First-principles data

rearranged form of bare C54-TiSi2(001), after adsorbing 15.3 Cl per nm², removal of one surface atom as TiCl4(g), periodic surface cell, 1.57 nm² in area
functional: r²SCAN+rVV10
remark: not checked against measurements; a rebuilt layer, which a real surface needn't reach; an upper bound
removal energy (at the easiest site found, with any ligands taken from the surface): 0.64 eV